hexagonal tantalum(IV) telluride (No. 194) by r2SCAN+rVV10 => mean Ta Bader volume 15.9 Å^3, mean Te Bader volume 32.9 Å^3
cubic Hf3Rh4Al8 (No. 225) by DFT (r2SCAN) => elastic modulus c11 274 GPa, elastic modulus c12 110 GPa, elastic modulus c44 113 GPa
monoclinic Y2AlGe6 (No. 12) by DFT (r2SCAN) => maximum ρλ over the transport axes 57.1 ×10⁻¹⁶ Ω m²
triclinic Cu2AuF6 (No. 2) by DFT (r2SCAN) => Pugh ratio (K/G) 4.32, longitudinal acoustic velocity 2.57 km s⁻¹, transverse sound velocity 1.08 km s⁻¹, average speed of sound 1.22 km s⁻¹, Debye temperature θ_D 153 K, minimum phonon thermal conductivity 0.46 W/(m K)